Simulation summary

## NH$_3$ adsorbed on the (10$\bar{1}$5) surface of Ru precovered with 2.4 Me-amd per nm², 1.69 nm² cell, Me-amd: N,N'-dimethylacetamidinate
r2SCAN+rVV10//rev-vdW-DF2 results
remark: the same calculation in rev-vdW-DF2 missed its lab check on clean surfaces
adsorption energy (negative if bound): -1.04 eV

## SF6 adsorbed on bare Pd(111), coverage 0.95 per nm², intact
r2SCAN+rVV10 results
net Bader charge on the adsorbate: -0.05 e
work function change on adsorption: -0.18 eV

## organosilica glass (SiCOH) with Si:CH3 = 3:1 (model composition Si$_{30}$C$_{10}$O$_{55}$H$_{30}$), reaction Si-O + H2S → Si-SH + H-O of one molecule with one Si-O bond, in the final state of the reaction at Si in 4-fold O coordination, cleaving a typical 1.62 Å bond to O that linked 2 Si at an angle of 136°
r2SCAN+rVV10 results
remark: the glass is a bond-switching model
distance from the attacked Si to the leaving O: 3.11 Å
distance from the attacked Si to the molecule's S: 2.11 Å
distance from the molecule's S to the transferred H: 3.41 Å
distance from the leaving O to the transferred H: 0.98 Å

## reaction Rh(acac)(cod)* → Rh(acac)* + cod* on Rh(211) precovered with 7.9 O per nm², 1.78 nm² cell, acac: acetylacetonate, cod: 1,5-cyclooctadiene
optB88-vdW//rev-vdW-DF2 results
remark: the same calculation in rev-vdW-DF2 missed its lab check on clean surfaces' barriers; the surface itself rearranges; DFT didn't follow the whole path
activation barrier from the adsorbed reactant: 1.29 eV

## H adsorbed on the Al/Sc-terminated (111) surface of Al$_3$Sc with 6.0 preadsorbed I atoms per nm², in-plane cell area 1.16 nm²
rev-vdW-DF2 results
net Bader charge on the adsorbate: -0.84 e
work function change on adsorption: 0.01 eV
highest harmonic wavenumber of the adsorbate: 1177 cm-1

## bixbyite In2O3 (space group Ia-3), interstitial F, net spin 2 μB at charge +1 and 1 μB at charge 0
DD-r2SCAN results
remark: the same atoms are lower as another defect; the host itself traps this carrier about as well
transition level above valence band (+1/0): 0.71 eV
transition level below conduction band (+1/0): 2.81 eV

## adlayer of Cp on Al-terminated D023-ZrAl3(110), in-plane cell area 2.45 nm²
RPBE//rev-vdW-DF2 results
remark: not checked against measurements
mean formation energy per adsorbate (0.4 per nm², against CH4(g) and H2(g)): 6.13 eV
mean formation energy per adsorbate (0.8 per nm², against CH4(g) and H2(g)): 6.14 eV
mean formation energy per adsorbate (2.0 per nm², against CH4(g) and H2(g)): 6.26 eV
mean formation energy per adsorbate (2.4 per nm², against CH4(g) and H2(g)): 6.37 eV
mean formation energy per adsorbate (2.9 per nm², against CH4(g) and H2(g)): 6.45 eV
mean formation energy per adsorbate (3.3 per nm², against CH4(g) and H2(g)): 6.59 eV

## inward transport of fluorine atoms at the (110)-oriented tungsten surface, initial state: most stable surface site, final state: most stable subsurface site down to 2.15 Å, moving atom: the most weakly adsorbed of 6 F per cell (10.5 nm⁻²), others remain adsorbed
BEEF-vdW on rescaled rev-vdW-DF2 geometries results
remark: not checked against measurements; the saddle leads to a state with another adatom moved
overall barrier (without zero-point energy): 5.28 eV

## diamond cubic elemental silicon (space group Fd$\bar{3}$m, cubic), substitutional selenium impurity adjacent to interstitial nickel, lowest-energy structure taken separately for each charge
DFT-HSE06 results
transition level above valence band (+1/0): 0.76 eV
pressure coefficient of the transition level's height above the valence band (+1/0): -19 meV/GPa
pressure coefficient of the transition level's depth below the conduction band (+1/0): 2 meV/GPa

## oxygen interstitial near the heterointerface of an amorphous ZrO$_2$ film on amorphous SiO$_2$, amorphous ZrO$_2$ layer, 0.8 Å away from interface 1, bonded to 2 oxygen when the charge is +2 and to 3 zirconium when it is -2
DFT-HSE06 results
remark: one site in one model; a metastable level; the defect moves or rebonds away from this site; its depth differs with its charge; this method missed its lab check
transition level above valence band of amorphous ZrO2 (+1/0): 1.08 eV
transition level below conduction band of amorphous ZrO2 (+1/0): 3.98 eV
transition level above valence band of amorphous SiO2 (+1/0): 1.78 eV
transition level below conduction band of amorphous SiO2 (+1/0): 5.69 eV

## gas-phase insertion pathway from WF$_6$ + GeH$_2$ to W(GeH$_2$F)F$_5$
r2SCAN-D4//ωB97X-D3(BJ) results
remark: the same calculation in ωB97M-V missed its lab check on activation energies
transition-state enthalpy at 298 K (relative to the separated reactants, singlet path, step 1 of 2): 3.5 kJ/mol

## a-SiO$_2$ (4.1 OH/nm²), Br atom (in a molecule with no bond to the surface; bonded to Ti; one of 4 alike) of intact adsorbed TiBr4, coverage 0.69 × 10¹⁴ cm⁻²
r2SCAN ΔSCF on r2SCAN+rVV10 geometries results
remark: not checked against measurements; one small patch, and a learned potential made the glass; the surface is metastable, as it has a lower form
core-level Br 3d5/2 binding-energy shift (relative to Br bonded to Ti in gaseous TiBr4): -0.74 eV
initial-state part of the Br 3d5/2 shift (relative to Br bonded to Ti in gaseous TiBr4): 0.10 eV
final-state (screening) part of the Br 3d5/2 shift (relative to Br bonded to Ti in gaseous TiBr4): -0.84 eV